Within PBE, Ta3RuB4 (space group No. 71) is found to have a bulk modulus of 261 GPa.
Within r2SCAN, NiPd2Te2 (space group No. 72) is found to have a bulk modulus of 96 GPa.
YThN2 (space group No. 141) was studied in r2SCAN, where its bulk modulus equals 175 GPa.
LaAu5O8 (space group No. 82) was studied in r2SCAN, where its bulk modulus equals 117 GPa.
Within r2SCAN, VRh6GaH2 (space group Fm-3m) is found to have a bulk modulus of 253 GPa.
Within r²SCAN+rVV10, vanadium pentoxide (V2O5) (space group No. 12) is found to have a bulk modulus of 59 GPa. In the lab, V2O5 (Pmmn) shows a bulk modulus of 50 GPa.
Within r2SCAN, Ca2YF7 (space group Immm) is found to have a bulk modulus of 104 GPa.
Within r2SCAN, MoOsIr (space group No. 40) is found to have a bulk modulus of 357 GPa.
Within r2SCAN, LuTiSn (space group No. 139) is found to have a bulk modulus of 83 GPa.
Within r2SCAN, SrV2B6 (space group Immm) is found to have a bulk modulus of 203 GPa.
ErPt2Si (space group Pnma) was studied in PBE, where its bulk modulus equals 154 GPa.
Ta7Os2Sn (space group No. 166) was studied in r2SCAN, where its bulk modulus equals 235 GPa.
Tm2NiAs2 (space group No. 194) was studied in PBE, where its bulk modulus equals 98 GPa.
WOs8Pd (space group No. 38) was studied in r2SCAN, where its bulk modulus equals 391 GPa.
Ta2Co3Si (space group No. 194) was studied in r2SCAN, where its bulk modulus equals 265 GPa.
Within r²SCAN+rVV10, IrTeI (space group No. 216) is found to have a bulk modulus of 40 GPa.
Within r2SCAN, LaIr2Si2 (space group P4/nmm) is found to have a bulk modulus of 176 GPa.
CoBe3 (space group No. 139) was studied in r2SCAN, where its bulk modulus equals 156 GPa.
UMo2B6 (space group No. 71) was studied in r2SCAN, where its bulk modulus equals 247 GPa.
Within r2SCAN, Li2CdSiO4 (space group No. 121) is found to have a bulk modulus of 89 GPa.
CsCd4As3 (space group No. 123) was studied in r²SCAN+rVV10, where its bulk modulus equals 33 GPa.
cubic molybdenum monocarbide was studied in r2SCAN, where its bulk modulus equals 349 GPa.
AlGeSbO6 (space group No. 149) was studied in r2SCAN, where its bulk modulus equals 248 GPa.
Within r2SCAN, Zr2In3 (space group No. 83) is found to have a bulk modulus of 94 GPa.